At the r²SCAN level, a neutral C interstitial in Co2PdNi in P-6m2 (36-atom cell) shows a max. displacement of host atoms of 0.118 Å.
At the r²SCAN level, a neutral Y interstitial in YCuSi in P63/mmc (24-atom cell) shows a max. displacement of host atoms of 1.065 Å.
According to r²SCAN, a neutral Ag interstitial in Ca3Y3AgS8 in R-3m (30-atom cell) has a max. displacement of host atoms of 0.311 Å.
At the r²SCAN level, a neutral missing boron atom (V_{B}) (next to 2 N) in B4N3P in #38 (64-atom cell) shows a max. displacement of host atoms of 0.304 Å.
According to r²SCAN, a neutral fluorine self-interstitial (F_{i}) in V2MgO2F6 in #5 (33-atom cell) has a max. displacement of host atoms of 0.566 Å.
According to r²SCAN, a neutral missing gallium atom (V_{Ga}) (site 1 of 2) in GaIn2P3 in #146 (24-atom cell) has a max. displacement of host atoms of 0.265 Å.
According to r²SCAN, a neutral nitrogen interstitial defect (N_{i}) in In2Ni6C in #123 (36-atom cell) (remark: doubtful: the cell's symmetry or starting geometry may have kept it from a lower structure) has a max. displacement of host atoms of 0.955 Å.
At the r²SCAN level, a neutral Pd interstitial in PdAgF4 in P21/c (24-atom cell) shows a max. displacement of host atoms of 1.506 Å.
According to r²SCAN, a neutral missing niobium atom (V_{Nb}) (14-fold site) in PdNb3Ti4 in #47 (32-atom cell) has a max. displacement of host atoms of 0.296 Å.
At the r²SCAN level, a neutral nitrogen interstitial defect (N_{i}) in TaTiSr2O6 in #225 (30-atom cell) shows a max. displacement of host atoms of 0.325 Å.
According to HSE, a neutral missing oxygen atom (V_{O}) (next to 1 Cd) in ZnCdBa2O2S2 in #156 (32-atom cell) has a max. displacement of host atoms of 0.425 Å.
At the r²SCAN level, a neutral missing carbon atom (V_{C}) in CuZr4C2N in #166 (32-atom cell) (remark: doubtful: the cells may differ in a second way, such as a distortion that only some of them made, so their differences needn't come from the stated change) shows a max. displacement of host atoms of 0.326 Å.
According to r²SCAN, a neutral missing tantalum atom (V_{Ta}) (next to 14 Ta) in MoTa7 in #166 (32-atom cell) has a max. displacement of host atoms of 0.159 Å.
According to GGA-PBEsol, a neutral oxygen interstitial defect (O_{i}) in SnRu2La5 in #69 (32-atom cell) has a max. displacement of host atoms of 0.140 Å.
According to r²SCAN, a neutral helium interstitial defect (He_{i}) in La3Te4 in #220 (28-atom cell) has a max. displacement of host atoms of 0.091 Å.
According to HSE, a neutral lithium interstitial defect (Li_{i}) in InBa3S4Cl in #140 (36-atom cell) has a max. displacement of host atoms of 0.556 Å.
According to r²SCAN, a neutral H interstitial in BeCdHgTe3 in Cm (36-atom cell) has a max. displacement of host atoms of 0.472 Å.
According to r²SCAN, a neutral missing gallium atom (V_{Ga}) (site 1 of 2) in Ga3InN2As2 in #35 (32-atom cell) has a max. displacement of host atoms of 0.473 Å.
According to r²SCAN, a neutral Sn vacancy in SrSnS2F in P4/nmm (40-atom cell) has a max. displacement of host atoms of 0.256 Å.
According to r²SCAN, a neutral C interstitial in W2MoCrN4 in P-6m2 (32-atom cell) has a max. displacement of host atoms of 0.782 Å.
According to r²SCAN, a neutral antimony self-interstitial (Sb_{i}) in SnAuSb in #156 (27-atom cell) has a max. displacement of host atoms of 2.170 Å.
According to r²SCAN, a neutral calcium self-interstitial (Ca_{i}) in Sn2Pt4LaCa in #187 (32-atom cell) has a max. displacement of host atoms of 0.629 Å.
According to r²SCAN, a neutral hydrogen interstitial defect (H_{i}) in Ni (nickel) in #166 (27-atom cell) has a max. displacement of host atoms of 0.035 Å.
At the r²SCAN level, a neutral C vacancy (site 1 of 5) in Si7C5 in Pm (48-atom cell) shows a max. displacement of host atoms of 1.166 Å.
According to r²SCAN, a neutral Nb interstitial in ZnNbF6 in P312 (24-atom cell) has a max. displacement of host atoms of 0.330 Å.
According to rev-vdW-DF2, a neutral hydrogen interstitial defect (H_{i}) in 1T-chromium ditelluride in #164 (27-atom cell) has a max. displacement of host atoms of 0.134 Å.
According to GGA-PBEsol, a neutral O interstitial in AuSn3Sb in P1 (30-atom cell) has a max. displacement of host atoms of 0.372 Å.
At the r²SCAN level, a neutral oxygen self-interstitial (O_{i}) in CuBa2O2F2 in #139 (35-atom cell) shows a max. displacement of host atoms of 2.166 Å.
According to r²SCAN, a neutral phosphorus self-interstitial (P_{i}) in B8 aluminum monophosphide (48-atom cell) has a max. displacement of host atoms of 1.232 Å.
At the r²SCAN level, a neutral O interstitial in Cu9Al2Ge in P4/mmm (48-atom cell) shows a max. displacement of host atoms of 0.319 Å.
At the r²SCAN level, a neutral missing vanadium atom (Va_{V}) in WV4Zr in #216 (24-atom cell) shows a max. displacement of host atoms of 0.146 Å.
According to HSE, a neutral missing nitrogen atom (V_{N}) in Zn4P6N12Se in #217 (46-atom cell) has a max. displacement of host atoms of 0.120 Å.